Simulation summary

zinc-blende GaP, S substitutional on P paired with a vacancy on the Ga sublattice, charge 0, spin 1, about C3v symmetry, nucleus: S with 3 Ga at 2.35 Å, part of the defect, 3.81 Å from the atom with the most spin / r2SCAN on HSE06 geometries / quadrupole coupling eQVzz/h of ³³S 16.6 MHz / net spin on the atom (in its Voronoi cell) 0.009 electrons
4H-SiC, S substitutional on C paired with a Ti substitutional on Si, 4H polytype, charge +1, spin 1/2, on the quasi-cubic site of C and the quasi-cubic site of Si, about Cs symmetry, nucleus: S with 3 Si at 2.17 to 2.19 Å and 1 Ti at 2.39 Å, part of the defect, 2.39 Å from the atom with the most spin / r2SCAN on HSE06 geometries (remark: not fully relaxed) / quadrupole coupling eQVzz/h of ³³S 8.13 MHz / net spin on the atom (in its Voronoi cell) 0.035 electrons